{"compound": "W diffusion along the Σ = 5 symmetrical [001] tilt boundary on the (210) plane in body-centred cubic Mo", "method": "DFT-r2SCAN", "remark": "this method missed its lab check", "energy of substitutional W relative to the lowest-energy W configuration there [eV]": 0.00, "energy difference between the W interstitial or interstitialcy and the most stable state of W there [eV]": 2.14}
{"compound": "diffusion of tungsten atoms along the Σ9 coincidence-site-lattice symmetric tilt boundary (221)[11̄0] in fcc rhodium", "method": "DFT-PBEsol", "remark": "the same calculation in r2SCAN missed its lab check", "energy of substitutional W relative to the lowest-energy W configuration there [eV]": 0.00, "energy difference between the substitutional W–vacancy pair on Rh sites and the most stable state of W there [eV]": 1.60, "energy difference between the W interstitial or interstitialcy and the most stable state of W there [eV]": 2.27}